Simulation summary

C₁₂H₁₂Ho₂N₂O₁₆ (No. 2)
functional: r2SCAN+rVV10
C44: 29.7 GPa
C55: 22.3 GPa
C66: 34.3 GPa
C14: 4.7 GPa
C15: -20.3 GPa
C16: -5.5 GPa

Cl8 Mn2 Pb1 Sr1 (No. 119)
functional: r2SCAN+U+rVV10
net magnetization: 0.00 μ_B/atom